Simulation summary

At the LDA level, AlRu<sub>3</sub>Co<sub>4</sub> (Cm) (at the lattice parameters of Co<sub>4</sub>Cu<sub>3</sub>Al) shows an electronic DOS in a window of about ±0.2 eV centered on the Fermi energy of 1.236 states/eV per atom, a DOS spin polarization near E<sub>F</sub> of -7.73 % and a maximum site-projected spin moment of 0.963 μB.
At the SG4 level, SrIr2P2 (I4/mmm) shows an electronic DOS in a window of about ±0.2 eV centered on the Fermi energy of 0.378 states/eV per atom.